DFT results

low-quartz SiO$_{2}$ (0001) surface covered with geminal silanols at 9.7 OH groups per nm², etch step (*O)2SiF(OH) + HF(g) → (*O)2SiF2 + H2O(g) (HF replacing OH), 1.44 nm² supercell | transition-state theory on r2SCAN+rVV10 (remark: this method missed its lab check on barriers) | log10 of the rate of crossing the barrier in s⁻¹ (from the gas at 1 Torr, per free site, 25 °C) -5.4 | log10 of the rate of crossing the barrier in s⁻¹ (from the gas at 1 Torr, per free site, 250 °C) -2.2 | log10 of the rate of crossing the barrier in s⁻¹ (from the gas at 1 Torr, per free site, 600 °C) -0.5 | log10 of the rate constant of crossing the barrier in s⁻¹ (from the adsorbed state, 25 °C) -4.1 | log10 of the rate constant of crossing the barrier in s⁻¹ (from the adsorbed state, 250 °C) 2.9 | log10 of the rate constant of crossing the barrier in s⁻¹ (from the adsorbed state, 600 °C) 6.5
strained Si(001)-2x1:H (+3.0% in-plane, negative for compression), reaction Ge2H6(g) + H* → GeH3* + GeH4(g) (exchange with a surface group; the molecule's Ge atom gives one of its own H atoms to the leaving group, and takes the surface's) at a surface Si atom, surface cell area 2.51 nm² | transition-state theory on ωB97M-V//r2SCAN+rVV10 (remark: not checked against measurements) | log10 of the rate of crossing the barrier in s⁻¹ (from the gas at 1 Torr, per free site, 400 °C) -7.0 | log10 of the rate of crossing the barrier in s⁻¹ (from the gas at 1 Torr, per free site, 600 °C) -4.6 | log10 of the rate of crossing the barrier in s⁻¹ (from the gas at 1 Torr, per free site, 800 °C) -3.0 | log10 of the rate of crossing the barrier in s⁻¹ (from the gas at 1 Torr, per free site, 1000 °C) -1.9 | log10 of the rate constant of crossing the barrier in s⁻¹ (from the adsorbed state, 400 °C) 0.3 | log10 of the rate constant of crossing the barrier in s⁻¹ (from the adsorbed state, 600 °C) 3.4
Si(001)-(2×1):H surface, apart from the reacting sites, reaction Ge2H6(g) → GeH3* + GeH3* (dissociative adsorption) at the two atoms of one dimer (bare Ge and bare Ge), surface cell area 2.36 nm² | transition-state theory on HSE06-D3(BJ)//r2SCAN+rVV10 (remark: r2SCAN+rVV10 missed its lab check on barriers) | log10 of the rate of crossing the barrier in s⁻¹ (from the gas at 1 Torr, per free site, 400 °C) 2.2 | log10 of the rate of crossing the barrier in s⁻¹ (from the gas at 1 Torr, per free site, 600 °C) 2.0 | log10 of the rate of crossing the barrier in s⁻¹ (from the gas at 1 Torr, per free site, 800 °C) 2.0 | log10 of the rate of crossing the barrier in s⁻¹ (from the gas at 1 Torr, per free site, 1000 °C) 1.9 | log10 of the rate constant of crossing the barrier in s⁻¹ (from the adsorbed state, 400 °C) 8.4 | log10 of the rate constant of crossing the barrier in s⁻¹ (from the adsorbed state, 600 °C) 9.2